Computed values

TaVO5 in P4/n by r2SCAN+U+rVV10 => formation energy -2.73 eV per atom
G-phase Zr6Ni16Ge7, hydrogen interstitial by DFT-r2SCAN => change of the cell's net moment with one H atom added 0.00 μB
In2AlAs3 in No. 119 by r2SCAN+rVV10 => formation energy -0.43 eV per atom
GaBrCl2 in No. 70 by r2SCAN+rVV10 => electron effective mass 1.41 electron masses
LiNb5O8 in No. 14 by DFT-r2SCAN => volume 13.4 Å³ per atom
CsCl-type MnHg in No. 221 by DFT-r2SCAN => density 11.62 g/cm³, cohesive energy 1.80 eV/atom, states at Fermi level 0.458 per eV per atom
Nb12N13 in No. 176 by DFT-r2SCAN (remark: the magnetic order is undecided) => largest atomic moment 0.07 μB, magnetisation 0.04 T, size of the spin polarisation at Fermi level 2 %, lead of parallel spins over the best other order 0.0 meV per magnetic atom
orthorhombic YMnO3 in Pnma by r2SCAN+U => bulk modulus 172 GPa